Computed values

- gaseous SbMe2(NEtMe), name: (ethylmethylamido)dimethylantimony: PBE0-D3(BJ)//ωB97X-D3(BJ) (remark: not checked against measurements) ionisation energy (vertical) 7.56 eV, adiabatic ionization energy 6.97 eV
- gaseous AsMe2(tBu), name: (tert-butyl)dimethylarsine: PBE0-D3(BJ)//ωB97X-D3(BJ) ionisation energy (vertical) 8.12 eV, adiabatic ionization energy 7.51 eV